First-principles data

Crystal  Theory  Remark  Shortest distance to an S atom at the most stable adsorption site [Å]  Elevation above the unadsorbed surface's outermost atom at the energetically lowest site [Å]  net Bader charge at the lowest-energy adsorption site [e]  Unsigned Hirshfeld spin moment of the adatom in its ground-state adsorption site [Bohr magnetons]
Zr monomer on monolayer WS2  r2SCAN+rVV10  the adatom is metastable, as it's lower once it enters or rearranges the surface  2.48  1.69  1.06  2.14